powellite (CaMoO4), gap: G0W0; the Bethe-Salpeter equation (on r²SCAN's bands, from G0W0's gap); theoretical photon energy of the first bright exciton (counted from G0W0's gap): 4.54 eV